First-principles data

amorphous Hf0.62La0.38OxNy (N/(N+O) = 0.47) by r2SCAN (remark: a learned potential made the glass) → static dielectric constant 24.7
amorphous Zn0.72Sn0.28O1.28 by r2SCAN (remark: a learned potential made the glass) → static dielectric constant 14.2
amorphous Al0.53Nb0.36Si0.11O1.915 by r2SCAN (remark: a learned potential made the glass) → static dielectric constant 12.1
amorphous Ga85Zr15 oxide by r2SCAN with HSE06's shift (remark: a learned potential made the glass) → theoretical Tauc gap 3.88 eV, refractive index at 633 nm 1.912
amorphous Si0.56Ba0.31Ca0.13OxNy (N/(N+O) = 0.14) by r2SCAN with HSE06's shift (remark: a learned potential made the glass) → theoretical Tauc gap 5.27 eV, refractive index at 633 nm 1.707
amorphous La0.58Ti0.08Te0.34O1.71 by r2SCAN with HSE06's shift (remark: a learned potential made the glass) → theoretical Tauc gap 3.65 eV, refractive index at 633 nm 2.074
amorphous Ge40In12Se48 by r2SCAN+rVV10 (remark: a learned potential made the glass) → density 5.108 g/cm³, Young's modulus 34.3 GPa, mean coordination 3.21, mean bond length 2.555 Å, formation energy -0.204 eV/atom
amorphous Ti0.64Ga0.31Ge0.05O1.845 by r2SCAN+rVV10 (remark: a learned potential made the glass) → density 4.311 g/cm³, Young's modulus 125 GPa, mean coordination of the cations 5.33, mean bond length 1.928 Å, formation energy -2.86 eV/atom